free-standing (110) slab of monoclinic (P21/c) Hf0.5Zr0.5O2 with 8 cation layers, Hf and Zr on alternating planes, each surface covered with 1 NH3 per 38 Å² cell | PBEsol on r2SCAN+rVV10 geometries (remark: not checked against measurements) | specific surface energy (mean of both faces, relative to the crystal and free NH3 at 0 K) 0.8 J m⁻² | energy measured from the monoclinic (P21/c) bulk and a reservoir of free NH3 at 0 K 250.4 meV per cation | E(parent bulk) − E(monoclinic P21/c bulk) 0.1 meV per cation | energy of adsorption on the initially bare film, per NH3 (negative when energetically favoured) -1.456 eV
a free-standing (101) film of 5 cation layers cut from tetragonal (P42/nmc) ZrO2, indexed on a 3.6 × 3.6 × 5.2 Å cell, with 3 NH3 taken up on each face per 45 Å² cell | LDA on r2SCAN+rVV10 geometries (remark: not checked against measurements) | specific surface energy (mean of both faces, relative to the crystal and free NH3 at 0 K) 0.1 J m⁻² | energy measured from the monoclinic (P21/c) bulk and a reservoir of free NH3 at 0 K 88.5 meV per cation
I41/amd TiO2 (anatase) as a freestanding (110) slab 12 cation layers thick, 1 HF adsorbed on each surface per 25 Å² cell | r2SCAN on r2SCAN+rVV10 geometries (remark: not checked against measurements) | specific surface energy (mean of both faces, relative to the crystal and free HF at 0 K) 0.1 J m⁻² | energy of adsorption on the initially bare film, per HF (negative when energetically favoured) -1.981 eV
(553) cubic Ni surface (Fm-3m), unreconstructed (111) vicinal | GGA-PBEsol (remark: not checked against measurements) | specific surface energy 2.5 J m⁻² [measured: Ni (Fm-3m): mean surface energy = 1.9 J/m² (at high temperature, weighted wire creep)]
isolated slab of 8 cation layers cleaved from bulk α-Al2O3 (corundum, R-3c) along the (01-12) plane, hkl for a 4.8 × 4.8 × 13.0 Å cell, surface substitution of 1 × (2 N for 3 O) per 24 Å² cell per side | r2SCAN on r2SCAN+rVV10 geometries (remark: not checked against measurements) | specific surface energy (mean of both faces, relative to the crystal and free NH3 and H2O at 0 K) 6.3 J m⁻² | energy relative to the bulk α (corundum, R-3c) phase and free NH3 and H2O at 0 K 1192.6 meV per cation | reaction energy ΔE of the bare slab with NH3, giving off H2O, per 3 O removed and 2 N incorporated (ΔE < 0 favourable) 6.577 eV | magnitude of the vacuum-level offset between the two faces 0.00 eV
antipolar o-HfO2 (001) film (Pbca, freestanding, 6 cation layers thick), Miller indices referred to a 10.0 × 5.2 × 5.0 Å cell, under +1.5% biaxial strain, clean surfaces | one-shot HSE06 on r2SCAN+rVV10 orbitals and geometries (remark: not checked against measurements; it may have no barrier to the lower form; only metastable) | specific surface energy (mean of both faces, relative to the equally strained crystal) 1.8 J m⁻² | formation energy from unstrained monoclinic (P21/c) bulk 577.9 meV per cation